Calculated properties

PbS (lead monosulfide) (Pnma, orthorhombic), neutral V_S center, S-rich by r²SCAN+rVV10 -> formation energy 2.4 eV